First-principles data

[harmonic transition-state theory on RPBE//rev-vdW-DF2] dissociation of adsorbed H2O into adsorbed OH and H on Mo/N-terminated β-Mo2N(001): log₁₀ of the forward rate constant k_f (s⁻¹) at 200 °C = 7.6, log₁₀ of the forward rate constant k_f (s⁻¹) at 300 °C = 8.4, log₁₀ of the forward rate constant k_f (s⁻¹) at 400 °C = 9.1, log10 of the reverse rate coefficient in s⁻¹ per surface site at 300 °C, for unit coverages of the reacting species = 3.8, reactive sticking coefficient at 300 °C (log10) = -4.3
[HSE06 on r²SCAN geometries] amorphous InGaZnO4, In atom (bonded to 5 O; 3.26 Å from the defect) at an O vacancy holding two H (charge 0; as two H on metals; the missing O was bonded to 1 In, 1 Ga and 1 Zn; nearest metals Ga at 1.8 Å, Zn at 2.2 Å, In at 2.3 Å, Zn at 2.8 Å and Ga at 3.6 Å) (remark: such values missed their lab check, which had only other elements; a learned potential made the glass; includes a lasting rearrangement of the glass): QCC C_Q for In-115 = -314 MHz
[LAK + Boltzmann transport with a constant mean free path] D019 Mg3Sn, r2SCAN-relaxed structure (remark: the same calculation in r2SCAN missed its lab check): Hall carrier density at 295 K from the absolute value of the average Hall coefficient = 4.33 ×10²² cm⁻³, 295 K Hall mobility per nm of MFP = 1.30 cm2/V·s
[DLPNO-CCSD(T)/CBS//B3LYP-D4 plus ωB97M-V/SMD solvation] the aqueous cleavage of the Si-N bond of Si(NH2)2F-NH2 (a cluster model of silicon nitride) by HF2⁻, 3 further explicit waters, etchant at 1 mol/L, an alternative to the lowest path found, associative path (remark: this method missed its lab check; ωB97M-V's Si-N barriers are far below those from measured etch rates): Gibbs free energy barrier at 25 °C (largest rise from the reactants or any preceding minimum) = 47.8 kJ mol⁻¹
[r²SCAN] In-Ga-Zn oxide (amorphous, 5:1:6 metal atomic ratio), Zn atom (bonded to 4 O; to 5 O without the defect; 2.39 Å from the defect) at an O vacancy (charge +2; the missing O was bonded to 2 In and 2 Zn; nearest metals Zn at 2.0 Å, Zn at 2.4 Å, In at 2.4 Å, In at 2.7 Å and Zn at 3.0 Å) (remark: such values missed their lab check; a learned potential made the glass): ⁶⁷Zn quadrupole coupling constant (C_Q) = 46.7 MHz, asymmetry parameter of the nuclear quadrupole interaction = 0.10
[RPBE] iron (Fe) (Im-3m), N at a vacancy trap site, FM order, CN(N–Fe) = 5: smallest ħω of the three localized N modes in a rigid host lattice = 60 meV, N LVM energy (middle of 3 modes, fixed host) = 60 meV, energy of the highest of the three local vibrational modes of N in a frozen host lattice = 67 meV
[LDA] orthorhombic antipolar ZrO2 (space group No. 61, Pbca) containing cerium on 6.25% of its cation sites, on a (001) polar-phase template at +1% epitaxial strain, in its own energetically favored orientation, one Zr30Ce2O64 quasirandom configuration (remark: not checked against measurements): smallest of the three pseudocubic lattice parameters = 4.976 angstrom, intermediate axis length of the pseudocubic unit cell = 5.094 angstrom, longest pseudocubic lattice parameter = 5.281 angstrom
[r²SCAN+rVV10] polar Pca2₁ ZrO2 containing Ca on 3.12% of cation sites together with compensating O-site vacancies on 1.56% of O sites, film orientation (001), biaxial strain 0%, one Zr31CaO63 SQS, switching path: uniform, polar ↔ spacer layer swap (remark: this method missed its lab check; real films switch at far lower fields): E_c (intrinsic, max. path slope, forward) = 8.0 MV/cm, intrinsic E_c from the steepest slope of the path (backward) = 7.1 MV/cm
[r²SCAN+rVV10] a shorted capacitor of wurtzite Al0.67Sc0.33N (0001) between Al(111) electrodes, 8 cation planes thick, ordered alloy with zigzag chains of the rarer cation, fcc Al strained to fit the film, abrupt single-domain model, with 2/3 N added for each outermost cation at its top interface, polarized toward the top interface, planes counted from the interface that the polarization points away from (remark: not checked against measurements; an electrode reconstructed): DOS at the Fermi level in cation layer 7 = 0.00081 per eV per cation, DOS at the Fermi level in cation layer 8 = 0.025 per eV per cation
[r²SCAN-D4//ωB97X-D3(BJ)] the gas-phase dissociative electron attachment e⁻ + BH2(SiH3) → BH2⁻ + SiH3 (remark: not checked against measurements; a ground state's spin is unsure): thermodynamic threshold energy at 0 K = 2.91 eV
[transition-state theory on ωB97M-V//PBE0-D3(BJ)] the gas-phase reaction AlI3 + H2S → AlI2(SH) + HI (remark: not checked against measurements; the saddle lies below the separated products; the barrier from the reactants' complex may be much higher): log10 k_eff (s⁻¹) per molecule at 100 Pa co-reactant pressure and 200 °C = 0.9, log10 k_eff (s⁻¹) per molecule at 100 Pa co-reactant pressure and 300 °C = 1.3, log10 k_eff (s⁻¹) per molecule at 100 Pa co-reactant pressure and 400 °C = 1.6
[HSE06 ΔSCF on r²SCAN+rVV10 geometries] non-crystalline Al2O3 carrying 7.2 OH per nm² of surface, C atom (bonded to H and 2 C; one of 5 alike) of intact adsorbed benzaldehyde, surface coverage 0.90 nm⁻² (remark: not checked against measurements; one small patch, and a learned potential made the glass; the surface is metastable, as it has a lower form; less sure, as electrons probably drifted into a level that the hole pulls down): core-level C 1s binding-energy shift (relative to C bonded to H and 2 C in gaseous benzaldehyde, 1.39 and 1.39 Å from its heavy neighbours) = -0.02 eV
[ωB97M-V without VV10//ωB97X-D3(BJ)] gaseous MgCl, name: magnesium monochloride: dipole moment μ = 3.64 D
[r²SCAN] Ga dangling bond (backed by three As) with Si in place of the Ga near the interface of Al2O3 on In0.5Ga0.5As(110), 0.8 Å into the In0.5Ga0.5As from interface 2, lower (110) face of In0.5Ga0.5As against Al2O3 (remark: one site in one model; shallow levels aren't counted): charge state stable throughout the band gap of In0.5Ga0.5As = 1 e
[harmonic transition-state theory on RPBE//rev-vdW-DF2] Co(CH2CHCH2)* dissociation to Co(CH2CHCH)* and H* on the Co/Si-terminated CoSi(100) surface with 15.4 preadsorbed Si atoms per nm², slab area 1.17 × 10⁻¹⁴ cm² per cell (remark: the surface itself rearranges; the layer rearranges into a higher form than its reference, and a lower one may exist; the barrier may be too low, as DFT didn't follow the whole path): log₁₀ of the forward rate constant k_f (s⁻¹) at 200 °C = 0.4, log₁₀ of the forward rate constant k_f (s⁻¹) at 300 °C = 2.6, log₁₀ of the forward rate constant k_f (s⁻¹) at 400 °C = 4.1, log10 of the reverse rate coefficient in s⁻¹ per surface site at 300 °C, for unit coverages of the reacting species = 3.4
[r²SCAN + T-matrix and Boltzmann transport] zinc-blende GeSi (F-43m), Mn on Si's site, ordered model, neutral, 3 unpaired electrons, 1e20 defects/cm³ (remark: this method missed its lab check; leaves out scattering by the defect's spin or reorientation; rough, as its electronic state depends on the k-points; the real, disordered material conducts heat much less well; sensitive to a small gap between the defect's levels): phonon thermal conductivity k_ph at 300 K for a Casimir length of 20 nm = 6.81 W m-1 K-1, phonon thermal conductivity k_ph at 300 K for a Casimir length of 100 nm = 12.1 W m-1 K-1, phonon thermal conductivity k_ph at 300 K for a Casimir length of 1000 nm = 17.9 W m-1 K-1